First-principles data

According to DFT-r2SCAN, Al3Ga2P2As3 [R3m] (on the lattice of In2Al3P2As3) has an average nearest-neighbor distance of 2.475 angstrom and a ⟨d⟩ from the Ga site to its 4 NNs of 2.494 angstrom. At the DFT-HSE06 level, HgCu2SiSeTe3 [Cm] (-1.2% uniaxial strain along [100]) shows a calculated VBM–CBM gap of 0.86 eV. According to DFT-PBEsol, SnIr3Ti3Li3Si2 [Imm2] (+0.75% biaxial strain in the (100) plane) has a volume of 13.9 Å^3/atom. At the SevenNet-l3i5 (machine-learned potential) level, Mn2PbO6 [P-31m] (remark: not the ground state) shows a bulk modulus B_0 of 121 GPa. At the MACE-MPA-0 (machine-learned potential) level, ZrPtNi4 [F-43m] (at 2.5 GPa) (remark: without LO-TO splitting) shows a top zone-centre optical mode of 329 1/cm. At the DFT-PBEsol level, Pb5HgSe3Te3 [P3m1] shows an electron effective mass m* of 0.16 m_e. At the DFT-HSE06 level, Cu3Cr [Pm-3m] (remark: not the ground state) shows a magnetization M of 1.16 μB/atom. At the MACE-MPA-0 (machine-learned potential) level, HfTiMnRh [P4mm] shows a Hill shear modulus of 74.15 GPa, a polycrystalline Young's modulus (Hill) of 194.1 GPa, an elastic constant C11 of 290.0 GPa, an elastic constant C12 of 96.24 GPa, an elastic constant C13 of 116.3 GPa and an elastic constant C33 of 285.1 GPa.